| compound | symmetry | case | functional | result |
|---|---|---|---|---|
| Ca₇Bi₃O₂ | I4/mmm | +0.8% (001) biaxial strain | DFT-PBEsol | density of states within about 0.4 eV of the Fermi level 0.450 states/eV per atom; energy relative to the unstrained cell 0.704 meV/atom; mean in-plane stress, positive in tension 0.534 GPa |
| TiTaFePt | F-43m | - | DFT-PBEsol | calculated band gap 0.0 eV |
| SrNiCu₄ | P6̄m2 | - | GAM | density of states within about 0.2 eV of the Fermi level 0.362 states/eV per atom |
| InAlSe₃ | Cmc2₁ | - | rev-vdW-DF2 | volume 26 Å³/atom |